At the HSE06 ΔSCF on r2SCAN+rVV10 geometries level, a C atom (bonded to O and S, and to Si of the surface) of intact adsorbed COS on clean (100) surface of silicon with p(2×2) ordering of buckled dimers (adsorbed at an areal density of 0.85/nm²) (remark: not checked against measurements; partly dissociated, with a bond stretched by over 18%; less sure, as electrons probably drifted into a level that the hole pulls down) shows a XPS chemical shift of C 1s vs. C bonded to O and S in the free COS molecule of -4.08 eV.

At the PBEsol on HSE06 geometries level, B on the Ge site in alpha-quartz germanium dioxide (P3_121, trigonal) (charge 0, spin 1/2, about C1 symmetry, nucleus: Ge with 4 O at 1.73 to 1.78 Å, 1.78 Å from the atom with the most spin) shows a net unpaired spin inside the atomic Voronoi polyhedron of -0.008 electrons.

At the PBEsol ΔSCF on r2SCAN+rVV10 geometries level, a Cl atom (bonded to Hf of the surface; accepting an H bond from O) of reacted HCl (split into Cl (on Hf) and H (on O)) on bare monoclinic-phase HfO2 (001) substrate (adsorbed at an areal density of 0.95/nm²) (remark: not checked against measurements; the surface is metastable, as it has a lower form; other products may be lower) shows a Cl 2p3/2 binding energy shift relative to Cl bonded to H in gas-phase HCl of -2.93 eV.

At the PBE0-D3(BJ)//ωB97X-D3(BJ) level, the gas-phase ion-pair formation e⁻ + ReO2Cl3 → ReO2Cl2⁺ + Cl⁻ + e⁻ (remark: not checked against measurements) shows a thermochemical threshold at 0 K of 7.29 eV.

At the ωB97X-D3(BJ) level, gaseous BiF⁺ (doublet, cation of: bismuth monofluoride) shows an E_ZPE of 0.041 eV and a vibrational frequency (harmonic) of 668 cm⁻¹.

At the binary-encounter-Bethe (BEB) theory on Hartree-Fock orbitals with an ωB97M-V threshold level, gaseous GaMe2(OCH2CF3) (name: dimethyl(2,2,2-trifluoroethoxo)gallium) (remark: not checked against measurements) shows a σ_max (total electron-impact ionization) of 16.0 Å² and an E(σ_max) for electron-impact ionization of 94 eV.

At the ωB97X-D3(BJ) level, gaseous SnCl2Br⁻ (singlet, anion of: bromodichlorotin) shows a harmonic wave number ν̃ of vibration 1 of 6 in order of increasing energy of 83 cm⁻¹, a harmonic wave number ν̃ of vibration 2 of 6 in order of increasing energy of 90 cm⁻¹, a harmonic wave number ν̃ of vibration 3 of 6 in order of increasing energy of 116 cm⁻¹, a harmonic wave number ν̃ of vibration 4 of 6 in order of increasing energy of 209 cm⁻¹, a harmonic wave number ν̃ of vibration 5 of 6 in order of increasing energy of 284 cm⁻¹ and a harmonic wave number ν̃ of vibration 6 of 6 in order of increasing energy of 306 cm⁻¹.

At the r2SCAN level, an In atom (neighbours O at 2.08, 2.09, 2.11, 2.16 and 2.17 Å; nearest metal Ga at 3.10 Å; 4.34 Å from the defect) at an O vacancy (charge +1; the missing O was bonded to 2 In and 1 Ga; nearest metals Ga at 1.8 Å, In at 2.5 Å, In at 2.5 Å, Zn at 2.9 Å and Ga at 3.0 Å) in amorphous oxide with a metal composition of In:Ga:Zn = 2:3:1 (remark: not checked against measurements; a learned potential made the glass; it may ionize in a larger cell; this method's Ga and In couplings were 30 to 70% too small in two measured radicals; the isotropic part lacks core polarization; this form is never the stable one in HSE06) shows an isotropic hyperfine parameter a for In-115 of 129 MHz, a ¹¹⁵In HFCC (smallest-magnitude principal component) of 127 MHz, a ¹¹⁵In hyperfine coupling tensor principal component (intermediate in magnitude) of 127 MHz and a ¹¹⁵In HFCC (largest-magnitude principal component) of 132 MHz.

According to HSE06, ZrO2 in the monoclinic P21/c phase with cation-site fractions of 6.25% Al and 3.12% Ge and a compensating O-site vacancy fraction of 1.56% (cell and ions relaxed to zero stress, single Zr29Al2GeO63 SQS cell) (remark: not checked against measurements) has a tr(ε_∞)/3 of 4.40.

At the HSE06 level, an interstitial W atom inside a free-standing 2H-WSe2 monolayer at −2% biaxial strain (remark: the same atoms are lower as another defect; not checked against measurements) shows a binding energy of the free neutral atom to the sheet (positive if bound) of 0.80 eV.

At the r2SCAN ΔSCF level, an In atom (neighbours O at 2.08, 2.19, 2.23, 2.27 and 2.34 Å; H at 1.84 Å; nearest metal In at 3.25 Å; 1.84 Å from the defect) at interstitial H (charge -1; as H on metal; nearest metals In at 1.8 Å, In at 2.1 Å, In at 2.8 Å, In at 2.8 Å and In at 2.8 Å) in amorphous In-Ga-Zn oxide (In:Ga:Zn = 10:1:1) (remark: not checked against measurements; a learned potential made the glass; usually not the lowest form at this charge; without the cell's charged background, about 0.2 eV higher per unit of positive charge) shows a ΔE_B(In 3d) with respect to the pristine-film In average of 0.02 eV.

At the r2SCAN ΔSCF on r2SCAN+rVV10 geometries level, an O atom (in C3H8ClOSi; bonded to H and Si; donating an H bond to O) of the adsorbed product of the step O-Si(nPr)Cl2* + H2O → O-Si(nPr)Cl(OH)* + HCl (earlier: Si(nPr)Cl3 binds at O-H and loses Cl as HCl) on SiO2 (amorphous, 4.1 surface OH per nm²) (adsorbed at an areal density of 0.69/nm²) (remark: its lab check passed, but had no case like this; one small patch, and a learned potential made the glass; the surface is metastable, as it has a lower form; the product may have lower forms) shows an O 1s core-level binding energy (CLBE, from the surface's pre-adsorption vacuum level, aligned to one measured peak) of 538.20 eV, a ΔE_B(O 1s) relative to the substrate line of -0.01 eV, a ΔBE_initial(O 1s) vs. substrate peak of -0.41 eV and a core-hole screening contribution to the O 1s BE shift relative to the substrate signal of 0.40 eV.

According to r2SCAN, Al at the Σ7 (321)[-111] symmetric tilt grain boundary in bcc Mo (one solute atom per 0.93 nm²) (remark: not checked against measurements) has an E_seg^FS (substitutional site in bulk Mo → most stable site on either fracture surface, negative = bound) of -0.96 eV.

At the r2SCAN-D4//ωB97X-D3(BJ) level, gaseous TiCpH2 (name: (cyclopentadienyl)dihydridotitanium) (remark: not checked against measurements) shows a vertical IP of 7.33 eV, an adiabatic IP (cation undergoes rearrangement) of 6.32 eV, a vertical electron affinity (VEA) of 0.75 eV, an adiabatic electron affinity of 0.98 eV and a vertical photodetachment energy of the anion of 1.15 eV.

At the RPBE//rev-vdW-DF2 level, the TiSi2(131) surface step SiH2I(ad) → SiH2(ad) + I(ad) (Strukturbericht C54, Si/Ti-terminated, cell edges a < b < c) (remark: no saddle was found on the path) shows an E_max(proposed path) − E(adsorbed reactant) of 0.00 eV.

According to r2SCAN+rVV10, a single Ir adatom at an A-type step on Ir(111) (remark: this method missed its lab check on barriers) has an upper-terrace diffusion barrier (hopping) of 0.364 eV, a barrier to adatom hopping along the ascending step edge, on the lower terrace side of 1.234 eV, an interlayer hopping barrier E_a, upper step edge → lower terrace of 0.459 eV, an ESB for a descending hop (descent transition state relative to terrace transition state) of -0.241 eV, a step-edge exchange barrier for downward transport, referenced to the adatom at the upper edge of 0.369 eV and an E_ES (exchange), descent saddle relative to terrace saddle of -0.332 eV.

According to RPBE + dilute-defect thermodynamics, an Al-on-Pt antisite in Pt2Al3 (P-3m1, trigonal) (remark: not checked against measurements) has an effective E_f of the defect in stoichiometric material at low T of 1.62 eV.

At the r2SCAN level, an In atom (bonded to 6 O; 2.99 Å from the defect) at interstitial H (charge -1; as a hydroxyl; nearest metals Zn at 2.4 Å, In at 2.6 Å, In at 3.0 Å, Ga at 3.2 Å and Ga at 3.2 Å) in underdense amorphous InGaZnO4 of density 5.24 g/cm³ (remark: such values missed their lab check, which had only other elements; a learned potential made the glass; metals trap two of the electrons, and in HSE06 such forms are almost never as stable as charge +1; includes a lasting rearrangement of the glass) shows a C_Q (e²qQ/h) of ¹¹⁵In of -307 MHz and an asymmetry parameter η of the electric field gradient tensor of 0.87.

According to r2SCAN-D4//ωB97X-D3(BJ), the gas-phase ion-pair formation e⁻ + SnCl2(NCMe) → SnCl2⁻ + MeCN⁺ + e⁻ (NCMe: acetonitrile) (remark: not checked against measurements) has a thermochemical threshold at 0 K of 10.65 eV.

At the r2SCAN level, polar Pca2₁ HfO2 containing Er on 6.25% of cation sites together with compensating O-site vacancies on 1.56% of O sites (film orientation (001), +2% biaxial strain, Hf30Er2O63 simulation cell, one quasi-random structure) (remark: not checked against measurements) shows a unit-cell edge length a of 5.365 Å, a b lattice parameter of 5.145 Å and a c-axis length of 5.032 Å.

According to PBE0-D3(BJ)/SMD//B3LYP-D4, the breaking of the Si-O bond by H2O attack on Si(CH3)(OH)2-OSi(OH)3 (a molecular model of low-k organosilicate) in aqueous media (in neat water with 3 additional explicit waters, associative route) (remark: this method missed its lab check) has a free energy of the pre-reaction complex with respect to the isolated reactants at 25 °C of -2.3 kJ mol⁻¹, a G(adduct intermediate) − G(separated reactants) at 25 °C of 96.3 kJ mol⁻¹ and a Gibbs energy ΔG of the post-reactive complex relative to the reactants at infinite separation (25 °C) of 15.6 kJ mol⁻¹.

At the r2SCAN+rVV10 level, CHF3/fluorinated w-ZnO(10-10) (11.9 F nm⁻²) (molecular adsorption, coverage 0.75 nm⁻²) (remark: the surface is metastable, as it has a lower form) shows a net Bader charge of the adsorbate of -0.01 e and a vacuum level shift ΔE_vac due to adsorption of -0.31 eV.

According to PBE0-D3(BJ), gaseous [GaH2(NEt2)]2 has a dipole moment of the molecule, μ of 0.01 D, an energy of the highest occupied molecular orbital of -6.98 eV, a computed HOMO–LUMO gap of 6.79 eV, a zero-point vibrational energy (ZPVE) of 813.3 kJ mol⁻¹, a S⦵(298 K) of 550 J/(mol K) and a harmonic frequency of the strongest IR band of 706 cm⁻¹.

At the r2SCAN level, the superlattice intrinsic stacking fault on (111) in TiAl (P4/mmm) (with a shift of 1/6[11-2], under 3% compressive strain along the plane's normal, counting the work against that constant stress) (remark: rough) shows a dilatation normal to the fault plane of -0.04 Å.

According to HSE06 on r2SCAN+rVV10 geometries, monoclinic (P21/c) Hf0.5Zr0.5O2 with Gd on 6.25% of the cation sites and compensating vacancies on 1.56% of the O sites (clamped to the polar phase's (001) plane at -2% biaxial strain, in its own lowest orientation, one quasi-random Hf15Zr15Gd2O63 cell) (remark: not checked against measurements) has a total energy relative to the ferroelectric orthorhombic (Pca2_1) film of -33.4 meV per formula unit.

According to r2SCAN+rVV10 with HSE06 band edges, Cl on the S site in rhombohedral molybdenum disulfide (lattice site of multiplicity 3 and Wyckoff letter a, bonded to 3 Mo, bond lengths averaging 2.40 Å) (remark: a charge may not be stable; this method missed its lab check) has a lower end of the stable charge-state range of -1 e.

At the transition-state theory on rev-vdW-DF2//r2SCAN+rVV10 (no better than guessing on published processes) level, the initial uptake of Mo(CO)6 after the inhibitor pyridine (100 Pa; a full layer wherever it stays) on clean molybdenum (110) versus OH-terminated amorphous SiO2 (4.1 OH/nm²) (precursor gas at 10 Pa) (remark: this method missed its lab check on sticking probabilities; first steps on ideal surfaces, not a film's selectivity; one patch of a glass that a learned potential made; the slab has a lower form; this approach missed its lab check on selectivity; uptake on Mo(110) is rough) shows a log10(R_Mo(110)/R_SiO2) for uptake at 150 °C of -31.9, a log10(R_Mo(110)/R_SiO2) for uptake at 250 °C of -26.4 and a log10(R_Mo(110)/R_SiO2) for uptake at 350 °C of -22.6.

At the r2SCAN level, interstitial H in amorphous In-Ga-O with an In/Ga atomic ratio of 1/5 (charge +1, hydroxyl O bonded to Ga at 1.89 and 1.89 Å, next O at 1.59 Å from H) (remark: a learned potential made the glass; this method's wavenumbers just missed their lab check) shows a harmonic O-H stretching frequency of 2726 cm⁻¹, a r(O–H) of 1.017 Å and a H Bader charge of 0.65 e.

According to r2SCAN+rVV10, Li on pristine free-standing 1L h-BN (single atom) (remark: not checked against measurements) has a penetration barrier through the sheet from the landing site of 6.70 eV.

At the HSE06-D3(BJ)//r2SCAN+rVV10 level, the reaction Ru(tmm)(CO)3 → Ru(tmm)(CO)2* + CO (Ru(tmm)(CO)3 = tricarbonyl(trimethylenemethane)ruthenium) at a full inhibitor layer of bis(dimethylamino)dimethylsilane (bound by SiMe2(NMe2)2 + H* → SiC4H12N* + C2H7N; 2.3 per nm²), less one molecule per cell, on hydroxylated m-ZrO2(-111) surface (4.5 bridging OH/nm²) (supercell area of 1.33 nm²) (remark: not checked against measurements) shows an adsorbed-product state energy with respect to the isolated reactants of -0.03 eV and a reaction energy from the separated reactants to the separated products of 0.13 eV.

At the TASK on r2SCAN geometries level, heavily germanium-doped InAs (F-43m, 1.1×10²¹ dopant atoms/cm³ on 6.25% of the indium sites) (non-SOC calculation, ordered array of charge-neutral dopants, undoped r2SCAN+rVV10 cell parameters) (remark: not checked against measurements) shows an E_F relative to the CB edge (undoped host, rigid bands, equal number of added electrons) of 1.391 eV and a rigid-band DOS at E_F of the host at the same n-type carrier concentration of 5.5e+21 per eV per cm³.

According to r2SCAN+rVV10 on rescaled rev-vdW-DF2 geometries, Al substituting for one Si atom in the top layer of Si/Ti-terminated Ti5Si3(0001) (remark: the same calculation in rev-vdW-DF2 missed its lab check on pure metals; the slab may have a lower magnetic state) has an E_sub (Al replacing Si, solid Al and Si as references) of 1.39 eV and an E_seg (vs. equivalent site 5.1 Å deep, negative when this site is preferred) of 0.03 eV.